DFT results

Within LAK on r²SCAN geometries, an O atom (bonded to 1 In, 1 Ga and 2 Zn; 3.54 Å from the defect) at an O vacancy holding two H (charge +2; as one H on metal and a hydroxyl; the missing O was bonded to 2 In and 2 Zn; nearest metals Zn at 1.8 Å, In at 2.1 Å, In at 2.4 Å, Zn at 3.0 Å and Ga at 3.4 Å) in amorphous In-Ga-Zn oxide (In:Ga:Zn = 1:1:2) (remark: such values missed their lab check; a learned potential made the glass; the sign means little, as η is near 1) is found to have an oxygen-17 quadrupolar coupling C_Q of 3.33 MHz. An O atom (bonded to 3 Ga at 1.83 to 1.91 Å) (the lower in coupling of 2 such) in amorphous Ga₂O₃ (a-Ga₂O₃) (no defects, quench #2) was studied in LAK on r²SCAN geometries (remark: such values missed their lab check; a learned potential made the glass), where its oxygen-17 quadrupolar coupling C_Q equals 5.17 MHz. An O atom (bonded to 1 In and 2 Ga; 3.86 Å from the defect) at an O vacancy holding one H (charge -1; as H on metal; the missing O was bonded to 3 Ga; nearest metals Ga at 1.4 Å, Zn at 2.0 Å, Ga at 2.3 Å, Zn at 3.0 Å and Ga at 3.2 Å) in a-In–Ga–Zn–O with cation ratio In:Ga:Zn = 1:2:1 was studied in HSE06 on r²SCAN geometries (remark: such values missed their lab check; a learned potential made the glass; metals trap two of the electrons, and in HSE06 such forms are almost never as stable as charge +1), where its oxygen-17 quadrupolar coupling C_Q equals 5.95 MHz. An O atom (bonded to 2 In and 1 Ga at 1.85 to 2.14 Å) in a-In–Ga–Zn–O with cation ratio In:Ga:Zn = 1:4:1 (no defects, quench #2) was studied in LAK on r²SCAN geometries (remark: such values missed their lab check; a learned potential made the glass), where its oxygen-17 quadrupolar coupling C_Q equals 4.78 MHz. Within HSE06 on r²SCAN geometries, an O atom (bonded to 1 In, 2 Ga and 1 Zn at 1.90 to 2.36 Å) in amorphous InGaZnO₄ cooled from the melt at 3 K/ps (no defects, quench #5) (remark: such values missed their lab check; a learned potential made the glass) is found to have an oxygen-17 quadrupolar coupling C_Q of 4.93 MHz. An O atom (bonded to 2 In and 1 Zn; 2.68 Å from the defect) at an O vacancy holding one H (charge +1; as H on metal; the missing O was bonded to 3 In and 1 Zn; nearest metals Zn at 2.2 Å, In at 2.2 Å, In at 2.3 Å, In at 2.3 Å and Zn at 3.4 Å) in In-Zn-O in the amorphous phase (In:Zn at. ratio 2:1) was studied in LAK on r²SCAN geometries (remark: such values missed their lab check; a learned potential made the glass), where its oxygen-17 quadrupolar coupling C_Q equals 3.75 MHz. Within HSE06 on r²SCAN geometries, an O atom (bonded to 4 In; 3.62 Å from the defect) at interstitial H (charge +1; as a hydroxyl; nearest metals Ga at 2.3 Å, Ga at 2.3 Å, Ga at 2.5 Å, Ga at 2.9 Å and In at 3.2 Å) in amorphous In-Ga oxide (In:Ga = 1:1) (remark: such values missed their lab check; a learned potential made the glass) is found to have an oxygen-17 quadrupolar coupling C_Q of 1.82 MHz. An O atom (bonded to 1 Ga and 3 Zn; 3.48 Å from the defect) at an O vacancy (charge +2; the missing O was bonded to 3 In and 1 Zn; nearest metals In at 2.1 Å, In at 2.4 Å, Zn at 2.5 Å, In at 2.8 Å and Zn at 3.1 Å) in amorphous In-Ga-Zn oxide (In:Ga:Zn = 2:1:1) was studied in LAK on r²SCAN geometries (remark: such values missed their lab check; a learned potential made the glass; includes a lasting rearrangement of the glass), where its oxygen-17 quadrupolar coupling C_Q equals 3.11 MHz. Within HSE06 on r²SCAN geometries, an O atom (bonded to 1 In, 1 Ga and 1 Zn; 2.63 Å from the defect) at an O vacancy holding one H (charge +1; as H on metal; the missing O was bonded to 1 In, 2 Ga and 1 Zn; nearest metals Ga at 1.8 Å, Zn at 2.0 Å, Ga at 2.3 Å, In at 2.6 Å and In at 3.3 Å) in a-In–Ga–Zn–O with cation ratio In:Ga:Zn = 2:1:3 (remark: such values missed their lab check; a learned potential made the glass; the sign means little, as η is near 1) is found to have an oxygen-17 quadrupolar coupling C_Q of -4.99 MHz. An O atom (bonded to 4 Zn; 3.68 Å from the defect) at an O vacancy holding two H (charge +2; as one H on metal and a hydroxyl; the missing O was bonded to 2 In and 2 Zn; nearest metals Zn at 1.8 Å, Zn at 2.3 Å, In at 2.5 Å, In at 2.6 Å and Zn at 2.8 Å) in In-Zn-O in the amorphous phase (In:Zn at. ratio 1:3) was studied in LAK on r²SCAN geometries (remark: such values missed their lab check; a learned potential made the glass), where its oxygen-17 quadrupolar coupling C_Q equals 1.55 MHz. Within r²SCAN, an O atom (bonded to 1 In, 1 Ga and 1 Zn; 3.26 Å from the defect) at interstitial H (charge -1; as a hydroxyl; nearest metals Zn at 2.3 Å, In at 2.6 Å, Ga at 2.7 Å, In at 2.8 Å and Ga at 2.8 Å) in a-In–Ga–Zn–O with cation ratio In:Ga:Zn = 1:1:4 (remark: such values missed their lab check; a learned potential made the glass; it may ionize in a larger cell; metals trap two of the electrons, and in HSE06 such forms are almost never as stable as charge +1) is found to have an oxygen-17 quadrupolar coupling C_Q of 4.42 MHz and an asymmetry ηQ of the quadrupole coupling tensor of 0.55. An O atom (bonded to 2 Ga and 1 Zn; 2.90 Å from the defect) at interstitial H (charge -1; as H on metal; nearest metals Zn at 1.5 Å, Zn at 1.9 Å, Zn at 2.3 Å, In at 2.7 Å and Zn at 3.3 Å) in a-In–Ga–Zn–O with cation ratio In:Ga:Zn = 2:1:2 was studied in LAK on r²SCAN geometries (remark: such values missed their lab check; a learned potential made the glass; usually not the lowest form at this charge; includes a lasting rearrangement of the glass), where its oxygen-17 quadrupolar coupling C_Q equals 3.69 MHz.